First-principles data

Task: estimate the DFT-LDA result for the (11-20) surface of YAlN2 [R-3m] (4.8 Å film) (remark: doubtful: it includes the strain energy of another functional's geometry).
Answer: surface energy γ 2.54 J/m2

Task: estimate the DFT (PBEsol) result for AgThPO (100) [#129] (9.9 Å thick film).
Answer: surface energy γ 1.56 J/m2

Q: What does RPBE give for HfSiC2 (11-20) [#160] (9.9 Å thick film) (remark: doubtful: it includes the strain energy of another functional's geometry)?
A: The surface energy γ is 1.13 J/m2.

Q: What does SevenNet-l3i5 (machine-learned potential) give for ZnBaAsF (100) [#129] (6.3 Å thick film)?
A: The surface energy γ is 0.47 J/m2.

Q: What does PET-OMAD-S (machine-learned potential) give for RhLaGe3 (100) [#107] (8.8 Å thick film)?
A: The surface energy γ is 0.95 J/m2.

Task: estimate the MACE-MPA-0 (machine-learned potential) result for SiO2 (010) [#9] (4.3 Å thick film).
Answer: surface energy γ 0.57 J/m2
Measurements on SiO2 (amorphous) find a mean surface energy of 0.26 J/m² (296 K, total surface energy, anhydrous, heat of solution).

Task: estimate the r2SCAN meta-GGA result for B2 KCl (110) [#221] (7.9 Å thick film).
Answer: surface energy γ 0.24 J/m2
In the lab, KCl (Fm-3m) shows a surface energy of 0.11 J/m² (298 K).

Q: What does WC give for NaK4Cl5 (11-20) [#166] (8.8 Å thick film)?
A: The surface energy γ is 0.31 J/m2.